DFT results

Crystal & Space group & Theory & Energy of mixing from NaNO3 and AgNO3 in the R-3c structure [meV/atom] \\
\hline
NaAgN2O6 & R-3 & hybrid DFT (HSE06) & -1.261 \\